With ωB97M-V/SMD//B3LYP-D4, we obtain for the aqueous cleavage of the Si-Ge bond of SiH2(GeH3)-GeH3 (a cluster model of SiGe) by OH⁻ (no further explicit waters, etchant at 1 mol/L, associative path) (remark: this method missed its lab check; the change with temperature is unreliable; with so few waters the barrier may be far off; ωB97M-V's barriers for Ge and SiGe are far above those from measured etch rates) a Gibbs energy barrier at 80 °C (largest rise from the reactants or any minimum reached first) of 32.6 kJ/mol and a log10 of the Eyring rate per bond in s⁻¹ (80 °C, 1 mol/L of etchant) of 8.0.

Calculations on the Si–O bond-breaking reaction of the HF2⁻ anion with the hafnium silicate cluster Si(OH)3-OHf(OH)3 in water (with 3 extra explicit water molecules and 1 M etchant, via an associative route) with ωB97M-V/SMD//B3LYP-D4 (remark: this method missed its lab check; the change with temperature is unreliable; the metal has fewer neighbors than in many solids, so may react far more easily than its film; the metal may hold too few waters; forms with a further bridge, which can be much lower, were left out) yield a Gibbs energy barrier at 80 °C (largest rise from the reactants or any minimum reached first) of 56.4 kJ/mol and a log10 of the Eyring rate per bond in s⁻¹ (80 °C, 1 mol/L of etchant) of 4.5.